Crystal & Space group & Functional & Energy of mixing ΔE$_{mix}$ (reference states: GaAlP$_{2}$ and GaInP$_{2}$, both in space group Pm) [meV/atom] \\
\hline
monoclinic Ga$_{4}$Al$_{3}$InP$_{8}$ & Pm, No. 6 & MACE-MPA-0 (machine-learned potential) & 3.265 \\